{"formula": "Os3V gate electrode on a-SiO2", "xc": "r2SCAN meta-GGA", "remark": "a learned potential made the glass", "work per unit area to separate the interface without relaxation [J m-2]": 1.312}
{"formula": "V2RuBaO8", "sg": "C2/m", "xc": "r2SCAN meta-GGA", "V/N [Å³/atom]": 15.3}
{"formula": "Bi4GeSe7", "sg": "P-3m1", "xc": "HSE06+SOC", "undoped conductivity σ along lattice vector c divided by scattering time τ at room temperature [×10¹⁸ per Ω m s]": 0.0020, "undoped conductivity σ along lattice vector c divided by scattering time τ at 600 K [×10¹⁸ per Ω m s]": 0.044, "undoped conductivity σ along lattice vector c divided by scattering time τ at 900 K [×10¹⁸ per Ω m s]": 0.18}
{"formula": "Al4GaIrSc", "sg": "P4/mmm", "xc": "r2SCAN meta-GGA", "Ir-site V_zz [×10²¹ V/m²]": 8.84, "(V_xx − V_yy)/V_zz at the Ir site": 0.00, "Ir NQCC (absolute value) [MHz]": 174, "highest-frequency Ir NQR line [MHz]": 87.2}
{"formula": "V2WZn", "sg": "P4/mmm", "xc": "r2SCAN meta-GGA", "E_above_hull [meV/atom]": 67}
{"formula": "melt-quenched amorphous W–Mo–La (78 at.% W, 16 at.% Mo and 6 at.% La)", "xc": "r2SCAN meta-GGA", "remark": "a learned potential made the glass; the density missed its lab check", "mean coordination by solid-angle shells": 12.703, "mean bond length by solid-angle shells [Å]": 2.937}
{"formula": "Ni9Sc2Y", "sg": "R-3m", "xc": "r²SCAN+SOC", "MAE/V [MJ/m³]": -0.33, "magnetocrystalline anisotropy (MCA) [meV per magnetic atom]": -0.036}
{"formula": "Na3In3IrO8", "sg": "R-3m", "xc": "r2SCAN meta-GGA", "calculated band-gap energy (incl. SOC) [eV]": 0.50}
{"formula": "TaBi3O7", "sg": "P-1", "case": "native Bi interstitial, in the growth limit that most favours this defect", "xc": "r²SCAN with HSE06 band edges", "remark": "further charges may be stable", "formation energy at the VBM for charge state +2 [eV]": -0.26}
{"formula": "Ag2NaCl5", "sg": "Cmcm", "xc": "r²SCAN+rVV10 shifted to the HSE06 gap", "index of refraction at 589 nm": 1.50}
{"formula": "Ga2ZnFe5", "sg": "I4/mmm", "xc": "r²SCAN+SOC", "MAE/V [MJ/m³]": -0.17, "magnetocrystalline anisotropy (MCA) [meV per magnetic atom]": -0.021}
{"formula": "PZT 80/20 (Pb5Zr4TiO15)", "sg": "Cm", "case": "holes in the valence band", "xc": "HSE06+SOC", "S (900 K, doping 1e+18 cm⁻³) [μV K⁻¹]": 696, "S (900 K, doping 1e+19 cm⁻³) [μV K⁻¹]": 498, "S (900 K, doping 1e+20 cm⁻³) [μV K⁻¹]": 305, "S (900 K, doping 1e+21 cm⁻³) [μV K⁻¹]": 140}
{"formula": "SrZn2As2O8", "sg": "P2_1/c", "case": "As vacancy, reduced coordinates (0.45, 0.7, 0.06), position 4e", "xc": "HSE06 hybrid DFT", "remark": "further charges may be stable", "charge-state transition level (2+/3+) referenced to the VBM [eV]": 1.14, "charge-state transition level (2+/3+) under the CBM [eV]": 3.94}
{"formula": "Cr3Mn3B4", "sg": "Amm2", "xc": "r²SCAN+SOC", "MAE/V [MJ/m³]": 0.078, "magnetocrystalline anisotropy (MCA) [meV per magnetic atom]": 0.014, "magnetocrystalline anisotropy field μ₀H_A [T]": 0.21, "magnetic hardness parameter κ": 0.34, "upper limit of the energy product [kJ/m³]": 119}
{"formula": "Bi2Au2KCs3", "sg": "Pm", "case": "Mössbauer hyperfine parameters of 197Au", "xc": "r²SCAN+rVV10", "ΔE_Q(Au) [mm/s]": -4.92, "Au-site V_zz [×10²¹ V/m²]": -46.1, "(V_xx − V_yy)/V_zz at the Au site": 0.16}
{"formula": "rhodium sulfate (Rh2(SO4)3)", "sg": "R-3", "case": "300 K", "xc": "r2SCAN meta-GGA", "four-phonon share of heat-carrying phonon scattering in per cent": 18, "percentage contribution of tunneling to thermal conductivity": 17}